Calculated properties

Within r²SCAN on HSE06 geometries, Li on Ga's site next to Mn on Ga's site in wurtzite GaN (P63mc) (charge -2, spin 2, about Cs symmetry, nucleus: Ga with 4 N at 1.91 to 1.95 Å, 3.22 Å from the atom with the most spin) is found to have a ⁶⁹Ga nuclear quadrupole coupling eQV_zz/h of -7.55 MHz and a net spin within the atom's Voronoi cell of 0.010 electrons.